Computed values

1. Hf2Fe3Ir in P63/mmc, #194: DFT-PBEsol maximum spin polarization of the phonon-limited current over all directions 0.00 %, unsigned mean current spin polarisation with phonon scattering alone 0.00 %, e-ph-limited resistivity at 300 K, minimised over current direction 64.69 μΩ cm
2. FeIr5 in Cmmm, #65: DFT-PBEsol maximum spin polarization of the phonon-limited current over all directions 0.00 %, unsigned mean current spin polarisation with phonon scattering alone 0.00 %, e-ph-limited resistivity at 300 K, minimised over current direction 17.19 μΩ cm
3. Mn2RhSn3 in Cmmm, #65: DFT-PBEsol maximum spin polarization of the phonon-limited current over all directions 0.00 %, unsigned mean current spin polarisation with phonon scattering alone 0.00 %, e-ph-limited resistivity at 300 K, minimised over current direction 28.67 μΩ cm
4. AlB2-type manganese diboride in P6/mmm, #191: DFT-PBEsol maximum spin polarization of the phonon-limited current over all directions 0.00 %, unsigned mean current spin polarisation with phonon scattering alone 0.00 %, e-ph-limited resistivity at 300 K, minimised over current direction 20.89 μΩ cm